First-principles data

Task: estimate the r²SCAN+rVV10 with HSE06 band edges result for Fm-3m BaS(100) on Fd-3m Gd2Ti2O7(100) (remark: 4f levels left out).
Answer: valence band offset of BaS with respect to Gd₂Ti₂O₇ 1.61 eV and conduction band offset of BaS with respect to Gd₂Ti₂O₇ 0.186 eV

Task: estimate the r²SCAN+rVV10 result for hexagonal boron nitride (0001) on a zinc orthostannate (001) [spinel (100)] substrate.
Answer: interface separation energy 0.653 J/m2, shortest interatomic distance across the interface 1.52 Å and interface dipole Δ -0.200 eV

Q: What does r²SCAN+rVV10 give for platinum(111) on a magnesium tungstate (010) substrate (remark: this method failed a lab check: work of separation)?
A: The interface separation energy is 0.734 J/m2.

Task: estimate the HSE06 result for GeSi3O8 [C2].
Answer: calculated band gap 6.84 eV

Task: estimate the r²SCAN+rVV10 with HSE06 band edges result for iron platinum (001) deposited on barium zirconate (100) (remark: this method failed a lab check: a barrier's change between two metals on one substrate).
Answer: n-type SBH 1.04 eV and p-type SBH 3.64 eV

Task: estimate the r²SCAN+rVV10 with HSE06 band edges result for cubic tantalum nitride (100) deposited on calcium zirconate (100) (remark: this method failed a lab check: a barrier's change between two metals on one substrate).
Answer: n-type SBH 1.01 eV and p-type SBH 4.62 eV

Q: What does r²SCAN+rVV10 with HSE06 band edges give for zinc telluride (110) deposited on cubic cadmium selenide (110)?
A: The valence band offset of ZnTe with respect to CdSe is 0.821 eV and the conduction band offset of ZnTe with respect to CdSe is 1.47 eV.
As measured, the interface of ZnTe with CdSe has a valence band offset of 0.64 eV (in size) and a conduction band offset of 1.35 eV (ZnTe's edge is the higher, film).

Q: What does r²SCAN+rVV10 with HSE06 band edges give for indium(101) deposited on CaCd₂P₂(0001) (remark: this method failed a lab check: a barrier's change between two metals on one substrate)?
A: The n-type SBH is 1.18 eV and the p-type SBH is 0.441 eV.

Q: What does r²SCAN+rVV10 give for silicon ditelluride (0001) on a magnesium bromide (0001) substrate (remark: this method failed a lab check: work of separation)?
A: The interface separation energy is 0.226 J/m2.

Q: What does r²SCAN+rVV10 with HSE06 band edges give for Fm-3m CaS(100) on Pnma Ca2Si(001)?
A: The valence band offset of CaS with respect to Ca₂Si is -2.91 eV and the conduction band offset of CaS with respect to Ca₂Si is -0.189 eV.

Q: What does r²SCAN+rVV10 give for cadmium telluride (111)A on a tellurium dioxide (100) substrate, fit 3?
A: The interface separation energy is 0.515 J/m2, the shortest interatomic distance across the interface is 2.26 Å and the interface dipole Δ is 0.225 eV.

Q: What does r²SCAN+rVV10 with HSE06 band edges give for lithium iodide (100) deposited on sodium bromide (100)?
A: The valence band offset of LiI with respect to NaBr is 1.32 eV and the conduction band offset of LiI with respect to NaBr is 0.945 eV.

Q: What does r²SCAN+rVV10 give for Fm-3m TaN(100) on Fm-3m HfO2(111)?
A: The shortest interatomic distance across the interface is 2.03 Å and the interface dipole Δ is -0.704 eV.

Task: estimate the r²SCAN with hybrid band edges result for the gallium nitride–amorphous Al₀.₇Nb₀.₃O₁.₈ interface (remark: a learned potential made the glass).
Answer: valence band offset (VBO, barrier for holes from GaN into Al₀.₇Nb₀.₃O₁.₈) 1.34 eV

Q: What does r²SCAN+rVV10 with HSE06 band edges give for Fm-3m NaCl(110) on P-4m2 InGaP2(100) [zincblende (110)], fit 4?
A: The valence band offset of NaCl with respect to InGaP₂ is -3.47 eV and the conduction band offset of NaCl with respect to InGaP₂ is 1.44 eV.

Q: What does r²SCAN+rVV10 give for Pm-3m FeNi3(100) on Cmcm InI(010)?
A: The shortest interatomic distance across the interface is 2.61 Å and the interface dipole Δ is 1.54 eV.

Q: What does r²SCAN+rVV10 give for silver chloride (100) on an orthorhombic perovskite barium titanate (100) substrate?
A: The interface separation energy is 1.15 J/m2, the shortest interatomic distance across the interface is 2.53 Å and the interface dipole Δ is 0.306 eV.

Q: What does r²SCAN give for Fe₂LaO₅Ra [Pmma]?
A: The volume is 13.8 Å³ per atom.

Q: What does r²SCAN with HSE06 band edges give for YSi on Si(110) (remark: this method failed a lab check: a barrier's change on adding atoms)?
A: The n-type SBH is 0.543 eV and the p-type SBH is 0.576 eV.

Q: What does r²SCAN+rVV10 give for Pm-3m BaSnO3(100) on I-42d AgGaS2(101)?
A: The interface separation energy is 1.07 J/m2, the shortest interatomic distance across the interface is 1.85 Å and the interface dipole Δ is -1.23 eV.

Q: What does r²SCAN give for Be₂CoHoNi₂ [Cmmm]?
A: The ρ_calc is 8.29 g cm⁻³, the decomposition energy ΔEd (compound minus competing phases) is 16 meV/atom and the N(EF) is 0.50 per eV per atom.

Task: estimate the r²SCAN+rVV10 with HSE06 band edges result for tetragonal molybdenum dioxide (100) deposited on hexagonal boron nitride (0001) (remark: this method failed a lab check: a barrier's change between two metals on one substrate).
Answer: n-type SBH 4.84 eV and p-type SBH 0.672 eV

Task: estimate the r²SCAN+rVV10 result for Sc5Co2Bi [P4/mmm].
Answer: ρ_calc 5.80 g cm⁻³, decomposition energy ΔEd (compound minus competing phases) 5 meV/atom, cohesive energy (E_coh) 4.60 eV per atom and N(EF) 0.39 per eV per atom

Task: estimate the r²SCAN result for B₃ScTa [Cmcm].
Answer: volume 10.4 Å³ per atom